1. PbO (space group P4/nmm): DD-r2SCANH with spin-orbit coupling DD-r2SCANH minimum direct gap minus fundamental gap 0.70 eV
2. K2MgP2S6 (space group P21/c): DD-r2SCANH DD-r2SCANH minimum direct gap minus fundamental gap 0.13 eV
3. AlCdCuTe$_3$ (space group Cm): DD-r2SCANH with spin-orbit coupling DD-r2SCANH minimum direct gap minus fundamental gap 0.00 eV
4. HfCaN$_2$ (space group R$\bar{3}$m): DD-r2SCANH with spin-orbit coupling DD-r2SCANH minimum direct gap minus fundamental gap 0.79 eV
5. alpha-dysprosium(III) sulfide: DD-r2SCANH (remark: 4f levels left out) DD-r2SCANH minimum direct gap minus fundamental gap 0.04 eV
6. Li4HgCdSn2S8 (space group P1): DD-r2SCANH with spin-orbit coupling DD-r2SCANH minimum direct gap minus fundamental gap 0.00 eV
7. Zr$_2$LiN$_3$ (space group R3m): DD-r2SCANH with spin-orbit coupling DD-r2SCANH minimum direct gap minus fundamental gap 0.59 eV
8. Sm2Zr2O5SeS (space group I4mm): DD-r2SCANH (remark: 4f levels left out) DD-r2SCANH minimum direct gap minus fundamental gap 0.00 eV